First-principles data

[PBE0-D3(BJ) on r2SCAN+rVV10 geometries] SiO2 in a low-density amorphous state, reaction Si-O + HF → Si-F + H-O of one molecule with one Si-O bond, at the bond with the lowest transition state found (remark: barely checked against measurements; the glass is a bond-switching model; probably about 0.2 eV too low, to judge by coupled cluster on molecules; the attacked bond doesn't fully break): activation barrier (from the molecule's lowest state beside the bond) = 0.81 eV
[r2SCAN+rVV10] Si(100)-(2×1):H with one H per dimer atom, reaction Si-H* + RuCpEt(CO)2 → Si-Ru(C5H5)(CO)2* + C2H6 (RuCpEt(CO)2 = dicarbonyl(cyclopentadienyl)(ethyl)ruthenium), 1.18 nm² cell (remark: this method missed its lab check on barriers; a lower path may exist): activation barrier (from the adsorbed state) = 2.04 eV, transition-state energy (relative to the separated reactants) = 1.53 eV